Within r²SCAN, Pt2Au2Mg3Ag (R-3m) is found to have an atomic volume of 17 Å3/atom. PdAu4Ag4(0 0 1) surface (I4/mmm) (film thickness 6.0 Å) was studied in optPBE-vdW, where its WF equals 4.9 eV. A neutral Bi-on-Se antisite in Ca4NBiSe (Cmcm) (28-atom cell) was studied in r²SCAN, where its average outward relaxation of the first-neighbor shell around the defect equals 0.011 Å and its largest displacement magnitude among host-lattice atoms equals 0.055 Å. A free-standing 2D crystal of CoS2O6F2 (P-3) (2-layer) was studied in rVV10, where its maximum site-projected spin moment equals 2.612 Bohr magnetons. Ti2NbCo4Ge4 (Immm) was studied in MACE-MPA-0 (machine-learned potential), where its E_f equals -0.5 eV per atom. Cd substituting for Sc in Sc3GaO6 (R-3) (1 in 12) was studied in DSH, where its calculated largest eigenvalue gap in the neighborhood of the Fermi level equals 5.027 eV, its calculated HOMO-LUMO energy gap ΔEHL equals 1.865 eV, its total spin magnetic moment of the cell equals 1 Bohr magnetons and its maximum site-projected spin moment equals 0.548 Bohr magnetons. Neutral Vac(In) in ordered Mg3In0.5Al0.5 (P4/mmm) (cell size N_atoms = 32) was studied in GGA-PBEsol, where its mean density of states in a window of roughly ±0.4 eV centred on EF equals 0.400 states/eV per atom. Neutral O(i) in hexagonal Pm2O3 (Pm-rich case, periodic cell with 30 atoms) was studied in HSE (remark: doubtful: it includes the strain energy of another functional's geometry), where its energy of formation equals 7.0 eV.